Calculated properties

| crystal | space group | functional | result |
|---|---|---|---|
| hexagonal Ni3Ti2Si | No. 194 | r²SCAN | nearest-neighbour bond length d(Ni–Si) 2.34 angstrom; nearest-neighbour bond length d(Ti–Ni) 2.70 angstrom |
| tetragonal BiSnIn14 | No. 123 | r²SCAN | In–In nearest-neighbor distance 3.23 angstrom; nearest-neighbour bond length d(In–Bi) 3.25 angstrom; nearest-neighbour bond length d(In–Sn) 3.25 angstrom |
| monoclinic Ga2Mg3Sr2 | No. 12 | r²SCAN | nearest-neighbour bond length d(Mg–Ga) 2.74 angstrom; nearest-neighbour bond length d(Sr–Ga) 3.29 angstrom |
| monoclinic NpPaRb2Te4 | No. 10 | r2SCAN+rVV10 | nearest-neighbour bond length d(Pa–Te) 3.15 angstrom; nearest-neighbour bond length d(Np–Te) 3.17 angstrom; nearest-neighbour bond length d(Rb–Te) 3.60 angstrom |
| CrCoGe | Pnma | r²SCAN | nearest-neighbour bond length d(Co–Ge) 2.32 angstrom; nearest-neighbour bond length d(Cr–Ge) 2.60 angstrom |
| orthorhombic SnGaAu4 | No. 36 | r²SCAN | nearest-neighbour bond length d(Au–Ga) 2.61 angstrom; nearest-neighbour bond length d(Au–Sn) 2.76 angstrom |
| tetragonal CuPt4Mg3 | No. 123 | r²SCAN | nearest-neighbour bond length d(Mg–Pt) 2.69 angstrom; nearest-neighbour bond length d(Pt–Cu) 2.69 angstrom |
| C20H10La2O18 | P-1 | r2SCAN+rVV10 | nearest-neighbour bond length d(H–O) 0.97 angstrom; nearest-neighbour bond length d(H–C) 1.08 angstrom; nearest-neighbour bond length d(C–O) 1.23 angstrom; C–C nearest-neighbor distance 1.39 angstrom; nearest-neighbour bond length d(La–O) 2.45 angstrom |
| rhombohedral AcCsPo2 | No. 166 | r2SCAN+rVV10 | nearest-neighbour bond length d(Ac–Po) 3.42 angstrom; nearest-neighbour bond length d(Cs–Po) 3.89 angstrom |
| Na2B2O4(OH)4·6H2O | P-1 | r2SCAN+rVV10 | nearest-neighbour bond length d(H–O) 0.97 angstrom; nearest-neighbour bond length d(B–O) 1.43 angstrom; O–O nearest-neighbor distance 1.47 angstrom; nearest-neighbour bond length d(Na–O) 2.30 angstrom |
| orthorhombic CuCe2FrSe4 | No. 63 | r2SCAN+rVV10 | nearest-neighbour bond length d(Cu–Se) 2.46 angstrom; nearest-neighbour bond length d(Ce–Se) 2.90 angstrom; nearest-neighbour bond length d(Fr–Se) 3.55 angstrom |
| monoclinic PtTi2Si2 | No. 12 | r²SCAN | Si–Si nearest-neighbor distance 2.28 angstrom; nearest-neighbour bond length d(Pt–Si) 2.36 angstrom; nearest-neighbour bond length d(Ti–Si) 2.60 angstrom |
| monoclinic SnCuSbSe3 | No. 11 | r2SCAN+rVV10 | nearest-neighbour bond length d(Cu–Se) 2.48 angstrom; nearest-neighbour bond length d(Sb–Se) 2.72 angstrom; nearest-neighbour bond length d(Sn–Se) 2.94 angstrom |
| AuIrI4 | C2/c | r2SCAN+rVV10 | nearest-neighbour bond length d(Au–I) 2.57 angstrom; nearest-neighbour bond length d(Ir–I) 2.66 angstrom |
| orthorhombic Rh2Co2Zr7 | No. 44 | r²SCAN | nearest-neighbour bond length d(Zr–Co) 2.55 angstrom; nearest-neighbour bond length d(Zr–Rh) 2.67 angstrom |
| tetragonal Zr6Ba2BCl17 | No. 87 | r2SCAN+rVV10 | nearest-neighbour bond length d(Zr–B) 2.29 angstrom; nearest-neighbour bond length d(Zr–Cl) 2.54 angstrom; nearest-neighbour bond length d(Ba–Cl) 3.15 angstrom |